crystal & space group & method & remark & enthalpy of mixing ΔH$_{mix}$ from the C2 end members NaScAs$_2$O$_7$ and NaScP$_2$O$_7$ [meV atom⁻¹] \\
\hline
NaScAsPO$_7$ & No. 1 & LDA & doubtful: it includes the strain energy of another functional's geometry & 1.850 \\